{"compound": "GaAs(110) (clean surface)", "system": "surface Ga atom (bonded to 3 As, and to O of the adsorbate; 0.5 Å below the adsorbate-free surface's top heavy atom) beside reacted H2O2 (split into H2O (on Ga) and O (on As and Ga)), coverage 0.74 per nm²", "method": "r²SCAN+rVV10", "remark": "other products may be lower", "length of the shortest gallium–arsenic bond [Å]": 2.40, "longest Ga–As bond length [Å]": 2.45, "Ga–O bond length to the adsorbate [Å]": 2.10}